First-principles data

first transition state in the aqueous cleavage of the Ge-O bond of Ge(GeH3)3-OH (a cluster model of germanium) by water, 3 further explicit waters, in pure water, associative path; at this point: Ge-O forms and 2 H transfers; B3LYP-D4/C-PCM; Ge-O distance (bond to the leaving group) 2.112 Å; magnitude of the imaginary frequency 352 cm-1; Ge-O distance (forming bond) 2.383 Å; angle between the forming bond and the bond to the leaving group 171 degrees
amorphous Ga-Zn oxide (Ga:Zn = 2:1), O atom (bonded to 3 Ga; 3.03 Å from the defect) at an O vacancy holding two H (charge +2; as one H on metal and a hydroxyl; the missing O was bonded to 2 Ga and 1 Zn; nearest metals Ga at 1.8 Å, Ga at 1.9 Å, Zn at 3.2 Å, Ga at 3.4 Å and Ga at 3.5 Å); LAK on r2SCAN geometries (remark: such values missed their lab check; a learned potential made the glass); quadrupole coupling C_Q of ¹⁷O -4.09 MHz
gaseous C5F12, name: perfluoropentane; binary-encounter-Bethe (BEB) theory on G0W0 levels//ωB97X-D3(BJ) (remark: not checked against measurements); total electron-impact ionization cross section at 15 eV 0.0756 Å²; total electron-impact ionization cross section at 20 eV 1.74 Å²; total electron-impact ionization cross section at 30 eV 7.64 Å²; total electron-impact ionization cross section at 50 eV 15.0 Å²; total electron-impact ionization cross section at 70 eV 18.5 Å²; total electron-impact ionization cross section at 100 eV 20.3 Å²
NH2/NH-terminated β-Si3N4(0001) (6.0 NH2 nm⁻², 6.0 NH nm⁻²), band of the bend of CH bonded to two C and Ru (mixed with the wag of CH2 bonded to two C; the 2nd highest in wavenumber of 7 such; one mode per cell) at the reacting site after the step Ru(chd)(CO)3 → Ru(chd)(CO)2* + CO (chd = 1,3-cyclohexadiene), 1.5 nm² surface cell; r2SCAN+rVV10 (remark: the product may have lower forms); share of the named motion in the band 71 %
non-crystalline In–Ga–Zn oxide with [In]:[Ga]:[Zn] = 1:2:1, O atom (bonded to 1 In and 2 Ga; 3.77 Å from the defect) at an O vacancy holding two H (charge 0; as two H on metals; the missing O was bonded to 2 Ga and 1 Zn; nearest metals Zn at 1.7 Å, Ga at 1.9 Å, Ga at 2.1 Å, Ga at 3.1 Å and Zn at 3.3 Å); HSE06 on r2SCAN geometries (remark: such values missed their lab check; a learned potential made the glass); quadrupole coupling C_Q of ¹⁷O 5.40 MHz
a single Co adatom at an A step (with a square microfacet) of Zr(0001); transition-state theory on RPBE with PBEsol's prefactor (remark: the same calculation in r2SCAN+rVV10 missed its lab check on barriers; the program warned about an electronic state; functionals disagree on its spin; the slab's magnetism may be an artefact; the prefactor is assumed, and may be tenfold off); rate per path of descending the step by exchange (25 °C) 3e+06 s⁻¹; rate per path of descending the step by exchange (100 °C) 5e+07 s⁻¹; rate per path of descending the step by exchange (250 °C) 1.2e+09 s⁻¹; rate per path of descending the step by exchange (400 °C) 7e+09 s⁻¹
ZrAl3 (space group I4/mmm, no. 139), D0₂₃ structure, uniaxial tension along [110], all other stresses relaxed; RPBE (remark: the same calculation in r2SCAN missed its lab check); ideal tensile strength (first peak of the true stress) 15.7 GPa
amorphous In-Ga-Zn oxide (In:Ga:Zn = 4:1:1), O atom (neighbours In at 2.19 Å (which has 6 O), In at 2.20 Å (6 O), In at 2.24 Å (6 O), In at 2.36 Å (6 O), In at 2.46 Å (6 O)), defect-free, quenched sample 6, 1 eV broadening, energy scale calibrated to ZnO's measured peak; r2SCAN with half a core hole (remark: such values missed their lab check; a learned potential made the glass); onset of the O K-edge absorption (where the cross-section reaches 0.25 Mb) 531.80 eV; centroid of the O K-edge absorption (over 528 to 548 eV) 538.07 eV; peak energy of the O K-edge absorption (1st of 2 peaks) 534.1 eV; peak energy of the O K-edge absorption (2nd of 2 peaks) 537.9 eV
monoclinic ZrO2 (space group P21/c, no. 14), silicon on the zirconium site paired with carbon on the oxygen site, charge -1, spin 1/2, on the O site with 4 Zr at a mean 2.21 Å, about C1 symmetry, nucleus: O with 3 Zr at 2.07 to 2.13 Å, 2.58 Å from the atom with the most spin; r2SCAN on HSE06 geometries (remark: this charge is never the stable one); quadrupole coupling eQVzz/h of ¹⁷O 1.37 MHz; net spin on the atom (in its Voronoi cell) 0.075 electrons
ZB InP, interstitial lithium atom, net charge +1 e; HSE06 (partly with r2SCAN force constants) + T-matrix (remark: not checked against measurements; the defect's scattering is probably a little low; a charged defect's resonance can depend on the cell's size); lowest resonant phonon-scattering frequency (sharp or broad, from the scattering phase shifts) 3.0 THz
O vacancy near the amorphous SiO2/β-Ga2O3(010) interface, site 2.4 Å inside β-Ga2O3, measured from interface 1, coordinated by 4 Ga; HSE06 (remark: one site in one model; a metastable level; this method missed its lab check); transition level above valence band of amorphous SiO2 (+1/0) 3.43 eV; transition level below conduction band of amorphous SiO2 (+1/0) 4.05 eV
(111)-oriented bixbyite In2O3 with a bare surface, C atom (bonded to 3 H and N; 4.9 Å above the adsorbate-free surface's top heavy atom; one of 2 alike) of intact adsorbed Hf(NEtMe)4, adsorbed at an areal density of 0.56/nm²; r2SCAN+rVV10; shortest bond length C-H 1.09 Å; longest bond length C-H 1.10 Å; bond length C-N 1.46 Å